Crystal & Space group & System & Functional & Remark & Surface energy [J/m2] & experiment \\
\hline
ordered Na2S0.5Se0.5(101) surface & P4/mmm, no. 123 & 15.3 Å thick film & PBE+D3(BJ) & doubtful: it includes the strain energy of another functional's geometry & 0.40 & - \\
Ag & Fm-3m & (111) surface, 7.2 Å film & AM05 & doubtful: it includes the strain energy of another functional's geometry & 0.93 & Ag (Fm-3m): mean surface energy = 1.14 J/m² \\
M'-YTaO4 & P2/c & (010) surface, 5.4 Å film & DFT-PBE & doubtful: it includes the strain energy of another functional's geometry & 0.58 & - \\
B2 cesium iodide(110) surface & - & 6.6 Å thick film & DFT-PBE & - & 0.10 & - \\
zinc silicon nitride(11-20) surface & R-3m, no. 166 & 5.7 Å thick film & MACE-MPA-0 (machine-learned potential) & - & 0.84 & - \\
3R-silver chromite(10-10) surface & - & 4.4 Å thick film & DFT-PBE & not the ground state & 1.73 & - \\
barium monosilicide(100) surface & Cmcm, no. 63 & 9.9 Å thick film & DFT-PBE & doubtful: it includes the strain energy of another functional's geometry & 0.74 & - \\
CCdSiTe(11-20) surface & R3m, no. 160 & 5.8 Å thick film & DFT (LDA) & doubtful: it includes the strain energy of another functional's geometry & 0.64 & - \\
TiCrC2 & R-3m & (11-20) surface, 7.3 Å film & DFT-PBE & doubtful: it includes the strain energy of another functional's geometry & 2.86 & - \\
Li2CuO2 & Immm & (010) surface, 3.7 Å film & DFT-r2SCAN & doubtful: it includes the strain energy of another functional's geometry & 0.68 & - \\
rock-salt MnO & Fm-3m & (001) surface, 4.3 Å film & rigid-ion Morse (force field) & not the ground state & 0.96 & - \\
ordered InAs0.6Sb0.4(100) surface & Imm2, no. 44 & 6.8 Å thick film & MACE-MPA-0 (machine-learned potential) & - & 0.43 & - \\
AlN & F-43m & (110) surface, 6.2 Å film & MACE-MPA-0 (machine-learned potential) & - & 2.16 & - \\
VW2Si6 & C2/m & (010) surface, 9.0 Å film & DFT-PBEsol & - & 2.50 & - \\
Ge2HfSi2Ti(110) surface & F222, no. 22 & 6.5 Å thick film & PET-OMat-S (machine-learned potential) & - & 1.42 & - \\
AuCoSi2(100) surface & Pmn21, no. 31 & 3.5 Å thick film & DFT-PBEsol & doubtful: it includes the strain energy of another functional's geometry & 1.39 & - \\
Ta2ReRu & Fm-3m & (110) surface, 6.8 Å film & DFT-PBE & - & 2.64 & - \\
gallium niobate(110) surface & C2/m, no. 12 & 7.2 Å thick film & DFT-PBE & doubtful: it includes the strain energy of another functional's geometry & 0.53 & - \\
ordered Cd0.5Hg0.5S(11-20) surface & P3m1, no. 156 & 8.4 Å thick film & DFT (LDA) & doubtful: it includes the strain energy of another functional's geometry & 0.42 & - \\
Pt2Si & I4/mmm & (100) surface, 5.9 Å film & DFT-PBEsol & - & 1.80 & - \\
CoCuGe2(100) surface & Pmn21, no. 31 & 7.1 Å thick film & DFT-PBE & - & 1.30 & - \\
MgZn3O4 & Cm & (010) surface, 8.1 Å film & DFT (LDA) & doubtful: it includes the strain energy of another functional's geometry & 1.50 & - \\
Bi2CaMg2(0001) surface & P-3m1, no. 164 & 15.2 Å thick film & DFT-r2SCAN & doubtful: it includes the strain energy of another functional's geometry & 0.54 & - \\
ZrPtGe2 & Pmn21 & (010) surface, 12.4 Å film & DFT-PBE & doubtful: it includes the strain energy of another functional's geometry & 1.08 & - \\
AgRu & P-6m2 & (11-20) surface, 8.1 Å film & DFT-PBEsol & - & 1.62 & - \\
N4PSc5(001) surface & I4/m, no. 87 & 7.1 Å thick film & DFT (LDA) & doubtful: it includes the strain energy of another functional's geometry & 1.04 & - \\
Ga2Al2As3Sb & R3m & (11-20) surface, 6.1 Å film & PET-MAD-S 1.6 (machine-learned potential) & - & 0.73 & - \\
AgAl3TaTi(010) surface & Amm2, no. 38 & 8.0 Å thick film & PET-MAD-S 1.6 (machine-learned potential) & - & 1.95 & - \\
GeSi5W3(010) surface & Fmm2, no. 42 & 20.5 Å thick film & optB86b-vdW & doubtful: it includes the strain energy of another functional's geometry & 2.66 & - \\
delta′-NbN & P63/mmc & (10-10) surface, 10.3 Å film & DFT-PBEsol & doubtful: it includes the strain energy of another functional's geometry & 2.65 & - \\
dhcp Co & P63/mmc & (0001) surface, 6.0 Å film & DFT-PBEsol & - & 2.53 & Co (Fm-3m): mean surface energy = 2.282 J/m² (high temperature, near melting point) \\
PbF2 & Fm-3m & (111) surface, 6.8 Å film & DFT-PBE & doubtful: it includes the strain energy of another functional's geometry & 0.15 & - \\